## Al4V2O11 [P321, No. 150]
r2SCAN+U results
net magnetic moment μ: 0.00 Bohr magnetons per atom

## Ba2MgCl6 [P-31m, No. 162]
r2SCAN0 results
net magnetic moment μ: 0.00 Bohr magnetons per atom

## La2CI2 [P-3m1, No. 164]
GGA-PBE results
net magnetic moment μ: 0.00 Bohr magnetons per atom

## NaOsF6 [Fm-3m]
r²SCAN results
net magnetic moment μ: 0.00 Bohr magnetons per atom